Calculated properties

With r2SCAN meta-GGA, we obtain for the SrCa2O3 (10-12) surface [P-3m1] a semilocal ionisation energy of 4.16 eV and a semilocal electron affinity of 0.21 eV.